Crystal; Theory; Remark; Energy required to break the bond at T = 0 K [eV]
the gas-phase dissociation GeOF2 → GeOF + F; CCSD(T)//ωB97X-D3(BJ); not checked against measurements; 4.66
gas-phase dissociation SiCl(OMe)2 → SiCl(OMe) + OCH3; PBE0-D3(BJ)//ωB97X-D3(BJ); not checked against measurements; 2.82